compound & system & method & Wiberg bond index (WBI) for the Ge-N bond to the departing group & IAO atomic charge at the Ge centre [e] & q_IAO(leaving N) [e] \\
\hline
fourth transition state in the aqueous cleavage of the Ge-N bond of GeF3-NH2 (a cluster model of the oxidised surface of a nitride of Ge) by HF & 3 further explicit waters, etchant at 1 mol/L, associative path; at this point: Ge-N breaks and 3 H transfers & ωB97M-V/SMD//B3LYP-D4 & 0.09 & 1.89 & -0.84 \\